| crystal | symmetry | system | theory | remark | volume [Å³/atom] |
|---|---|---|---|---|---|
| Sr2V0.25Rh0.75O4 | I4/mmm | random alloy | r2SCAN+U | - | 13.5 |
| Nb3SiGa | P4/mbm | random mixed crystal | r2SCAN | - | 16.3 |
| MgSi0.25Ge0.75P2 | I-42d | random alloy | r2SCAN | - | 21.8 |
| Ru0.25Ir0.75O2 | P4_2/mnm | random mixed crystal | r2SCAN | - | 10.6 |
| I6 Pd2 Pt1 | C2/m | - | r2SCAN+rVV10 | - | 32.3 |
| Ag1 Au1 Br2 Cl2 | C2/c | - | r2SCAN+rVV10 | - | 25.8 |
| Cd0.375Zn0.625GeAs2 | I-42d | random mixed crystal | r2SCAN+rVV10 | - | 23.2 |
| WS1.744O0.256 | R3m | random alloy | r2SCAN+rVV10 | - | 17.6 |
| Cd0.625Sn0.375S | P6_3mc | random mixed crystal | r2SCAN+rVV10 | The cell didn't keep the structure that is given, since its atoms moved up to 1.9 Å from their sites and it was strained by 5%, so its values are those of a distorted form | 25.7 |
| InTa0.5Nb0.5O4 | P2/c | random mixed crystal | r2SCAN | - | 12.1 |
| Ba1 F1 Mn1 Sb1 | P4/nmm | - | r2SCAN+rVV10 | - | 24.2 |
| P2 Pr1 Rh2 | P4/nmm | - | r2SCAN | - | 16.7 |